First-principles data

crystal; symmetry; method; remark; magnetic moment per atom [μ_B/atom]
Ti-Cr-Ag compound TiCr2Ag9; P4/mmm, #123; AM05; -; 0.9
Ba2NiAs2 (barium nickel arsenide); I4/mmm, #139; HSE06; -; 0.4
Ba3RuFe2S9 (barium ruthenium iron sulfide); P-3m1, #164; HSE06; -; 0.9
Y-Zr-Co compound YZrCo2; P4/mmm, #123; PBEsol+SOC; doubtful; 0.2